Simulation summary

Task: estimate the rMS-RPBEl result for α-Sr2VO4 (space group No. 139) (+3% biaxial strain in the (001) plane).
Answer: density of electronic states g(E) within roughly 0.2 eV on either side of the Fermi level 0.280 states/eV per atom, spin polarization near the Fermi level 100 %, maximum atom-resolved spin moment 0.975 Bohr magnetons, E(ε) − E(0) 5.546 meV per atom and mean in-plane stress σ_∥ (positive = tensile) 0.523 GPa

Task: estimate the GLLB-SC result for Mg3ZnSe4 (space group P-43m).
Answer: harmonic average of the effective mass of holes over crystal directions 0.530 m_e

Task: estimate the HISS result for Hf2Sn (space group I4/mmm).
Answer: volume 21.6 Å^3/atom

Task: estimate the rSCAN result for BaMgAg (space group No. 139).
Answer: formation enthalpy -0.18 eV per atom

Q: What does HSE06 hybrid DFT give for WRhCu4 (space group F-43m)?
A: The density of electronic states g(E) within roughly 0.2 eV on either side of the Fermi level is 0.418 states/eV per atom.

Q: What does DFT (PBEsol) give for Rb2WOCl5 (space group I4mm) (+0.75% uniaxial strain along [001])?
A: The volume is 26.4 Å^3/atom.

Q: What does PET-OMat-S (machine-learned potential) give for InGa3VSb5 (space group No. 160)?
A: The lowest optical phonon frequency at Γ (imaginary shown as negative) is 23.63 cm-1.

Task: estimate the DFT (PBEsol) result for NaAuH2 (space group R-3m) (remark: doubtful).
Answer: harmonic average of the effective mass of holes over crystal directions 0.425 m_e